## lithium indium gallium arsenide (Li2InGa2As) (P3m1)
r2SCAN+rVV10 results
mean density of states in a window of roughly ±0.2 eV centred on EF: 0.243 states/eV per atom